Computed values

Formula  Space group  System  experimental value  Method  Remark  m_h* (harmonic average over directions) [m_e]
Ba4Te3O  Pm-3m  -  -  r²SCAN  -  1.385
AgZnAsSe4  I-4  -  -  mTASK  doubtful  0.368
In3GaAlAs5  R3m  -  -  r²SCAN  -  0.085
Ca2TiPtO6  I4/m  -  -  SCAN+rVV10  doubtful  1.893
GaAlSSe2  Cc  -  -  DFT-LDA  -  0.451
Au2B2STe2Se  C2  -  -  v2-sregTM  doubtful  0.475
Li2CdSnTe4  I-4  -  -  rVV10  -  0.348
CdIn2S4  I-4  on the lattice of CdGa2S4  unstrained CdIn2S4 (Fd-3m): hole mass = 0.3 m_e  GGA-PBEsol  -  0.309